Within DFT-r2SCAN, Na2K4Rb6Cs2Si4Te3F24 [R-3m, #166] is found to have a cell volume per atom of 22.1 Å³ per atom.
MoSnO4F2 [P-1, #2] was studied in r2SCAN+rVV10, where its formation energy per atom equals -2.24 eV atom⁻¹.
Hg9Rh12Ru3Pr4B8 [P-62m, #189] was studied in DFT-r2SCAN, where its formation energy per atom equals -0.48 eV atom⁻¹.
Within DFT-PBEsol, CoTaSi (013) [Pnma, #62] (no spin) is found to have a work function Φ of 4.53 eV.